When CsCrP2Te7 (C2) is calculated with DFT (PBE), the heat of formation is -0.14 eV/atom. We ran DFT (PBE) on CGeSiSn (No. 25) and found that its heat of formation is 0.43 eV/atom. When SnSSe (Cc) is calculated with MACE-MPA-0+D3(BJ) (machine-learned potential), the heat of formation is -0.38 eV/atom. We ran DFT (PBE) on Zn2SeTe (P3m1) (remark: doubtful: it includes the strain energy of another functional's geometry) and found that its heat of formation is -0.51 eV/atom.